Within PET-OMAD-S (machine-learned potential), tetragonal CdGa3Ba (I4mm, no. 107) is found to have an elastic constant C44 of 23.61 GPa, a Poisson's ratio (Hill average) of 0.318, a longitudinal speed of sound in a polycrystal of 3.268 km/s, a transverse speed of sound in a polycrystal of 1.690 km/s and an elastic Debye temperature of 197.5 K.
Rb2NaTa3O9 (P-3m1) was studied in MACE-MPA-0 (machine-learned potential), where its elastic constant C44 equals 127.0 GPa, its Poisson's ratio (Hill average) equals 0.238, its longitudinal speed of sound in a polycrystal equals 6.699 km/s, its transverse speed of sound in a polycrystal equals 3.926 km/s and its elastic Debye temperature equals 548.0 K.
HfTa3C2N2 (P3m1) was studied in PBEsol, where its elastic constant C44 equals 154.4 GPa, its Poisson's ratio (Hill average) equals 0.262, its longitudinal speed of sound in a polycrystal equals 6.149 km/s, its transverse speed of sound in a polycrystal equals 3.491 km/s and its elastic Debye temperature equals 513.6 K.
V2TiSiC4 (P3m1) was studied in PET-OMAD-S (machine-learned potential), where its elastic constant C44 equals 64.18 GPa, its Poisson's ratio (Hill average) equals 0.328, its longitudinal speed of sound in a polycrystal equals 8.467 km/s, its transverse speed of sound in a polycrystal equals 4.284 km/s and its elastic Debye temperature equals 635.3 K.
Mg3Pt3Ge (R-3m) was studied in PET-MAD-S 1.6 (machine-learned potential), where its elastic constant C44 equals 23.41 GPa, its Poisson's ratio (Hill average) equals 0.404, its longitudinal speed of sound in a polycrystal equals 3.712 km/s, its transverse speed of sound in a polycrystal equals 1.493 km/s and its elastic Debye temperature equals 195.5 K.
Within PET-OMAD-S (machine-learned potential), Ta3In (P4/mmm) is found to have an elastic constant C44 of 97.04 GPa, a Poisson's ratio (Hill average) of 0.305, a longitudinal speed of sound in a polycrystal of 4.147 km/s, a transverse speed of sound in a polycrystal of 2.195 km/s and an elastic Debye temperature of 276.7 K.
Within vdW-DF3-opt1, cubic Zn2ScHf (Fm-3m, no. 225) is found to have an elastic constant C44 of 78.85 GPa, a Poisson's ratio (Hill average) of 0.305, a longitudinal speed of sound in a polycrystal of 4.487 km/s, a transverse speed of sound in a polycrystal of 2.378 km/s and an elastic Debye temperature of 305.0 K.
cubic IrScMgSi (F-43m, no. 216) was studied in PBEsol, where its elastic constant C44 equals 86.08 GPa, its Poisson's ratio (Hill average) equals 0.355, its longitudinal speed of sound in a polycrystal equals 5.153 km/s, its transverse speed of sound in a polycrystal equals 2.443 km/s and its elastic Debye temperature equals 330.7 K.
tetragonal SnCdAuCuTe4 (I-4, no. 82) was studied in PBEsol, where its elastic constant C44 equals 23.06 GPa, its Poisson's ratio (Hill average) equals 0.350, its longitudinal speed of sound in a polycrystal equals 3.291 km/s, its transverse speed of sound in a polycrystal equals 1.579 km/s and its elastic Debye temperature equals 168.6 K.
tetragonal VAgBeO4 (I-4, no. 82) was studied in SevenNet-l3i5 (machine-learned potential), where its elastic constant C44 equals 23.49 GPa, its Poisson's ratio (Hill average) equals 0.322, its longitudinal speed of sound in a polycrystal equals 4.857 km/s, its transverse speed of sound in a polycrystal equals 2.490 km/s and its elastic Debye temperature equals 348.6 K.
Within PET-OMAD-S (machine-learned potential), trigonal Zr2S (P-3m1, no. 164) is found to have an elastic constant C44 of 65.96 GPa, a Poisson's ratio (Hill average) of 0.307, a longitudinal speed of sound in a polycrystal of 5.529 km/s, a transverse speed of sound in a polycrystal of 2.920 km/s and an elastic Debye temperature of 360.4 K.
Within PET-OMAD-S (machine-learned potential), rhombohedral BiNaSSe (R3m, no. 160) is found to have an elastic constant C44 of 25.97 GPa, a Poisson's ratio (Hill average) of 0.234, a longitudinal speed of sound in a polycrystal of 3.469 km/s, a transverse speed of sound in a polycrystal of 2.044 km/s and an elastic Debye temperature of 230.8 K.
trigonal AlGa5Sb5As (P3m1, no. 156) was studied in PBEsol, where its elastic constant C44 equals 25.55 GPa, its Poisson's ratio (Hill average) equals 0.257, its Vickers hardness (empirical estimate) equals 4.708 GPa, its longitudinal speed of sound in a polycrystal equals 4.229 km/s, its transverse speed of sound in a polycrystal equals 2.420 km/s and its elastic Debye temperature equals 265.1 K.
Within MACE-MPA-0 (machine-learned potential), rhombohedral Zn5CdMgS7 (R3m, no. 160) is found to have an elastic constant C44 of 19.45 GPa, a Poisson's ratio (Hill average) of 0.329, a longitudinal speed of sound in a polycrystal of 5.051 km/s, a transverse speed of sound in a polycrystal of 2.550 km/s and an elastic Debye temperature of 306.4 K.
Within LDA, cubic CoMn3 (Pm-3m, no. 221) (remark: doubtful) is found to have an elastic constant C44 of 245.6 GPa, a Poisson's ratio (Hill average) of 0.283, a longitudinal speed of sound in a polycrystal of 7.735 km/s, a transverse speed of sound in a polycrystal of 4.258 km/s and an elastic Debye temperature of 657.1 K.
Within GFN1-xTB (tight binding), WTiS2Se2 (P-6m2) is found to have an elastic constant C44 of 5.58 GPa and a Poisson's ratio (Hill average) of 0.333.